Computed values

formula & system & method & remark & result \\
\hline
amorphous oxide of In and Zn in the atomic ratio 2:1 & In atom (bonded to 5 O; 3.00 Å from the defect) at an O vacancy (charge +2; the missing O was bonded to 3 In and 1 Zn; nearest metals Zn at 2.1 Å, In at 2.4 Å, In at 2.5 Å, In at 3.0 Å and Zn at 3.7 Å) & LAK on r2SCAN geometries & such values missed their lab check, which had only other elements; a learned potential made the glass; includes a lasting rearrangement of the glass & quadrupole coupling C_Q of ¹¹⁵In -307 MHz \\
amorphous oxide of In and Zn in the atomic ratio 1:1 & In atom (neighbours O at 2.12, 2.13, 2.18, 2.25, 2.35 and 2.46 Å; nearest metal Zn at 3.00 Å; 5.98 Å from the defect) at an O vacancy holding one H (charge 0; as H on metal; the missing O was bonded to 2 In and 1 Zn; nearest metals Zn at 1.9 Å, In at 2.1 Å, In at 2.9 Å, In at 3.2 Å and In at 3.4 Å) & LAK on r2SCAN geometries & a learned potential made the glass; it may ionize in a larger cell; this form is never the stable one in HSE06 & net s spin on the atom (in its PAW sphere) 0.002 electrons; net p spin on the atom (in its PAW sphere) 0.000 electrons; net d spin on the atom (in its PAW sphere) 0.000 electrons \\
amorphous indium gallium zinc oxide with an atomic ratio of In:Ga:Zn = 3:2:1 & O atom (bonded to 2 In and 2 Ga at 1.94 to 2.37 Å), defect-free quenched configuration #3 & LAK on r2SCAN geometries & such values missed their lab check; a learned potential made the glass & quadrupole coupling C_Q of ¹⁷O -3.07 MHz \\
bare (111)-oriented iridium surface & ordered monolayer of the amine C10H6F17N (R-NH2 → RNH2*, R = 1H,1H,2H,2H-perfluorodecyl), 2.62 molecules/nm², 1 per cell & r2SCAN+rVV10 on rev-vdW-DF2 geometries & this kind of calculation missed its lab check; such changes were mostly too negative & change in work function on coating -1.33 eV \\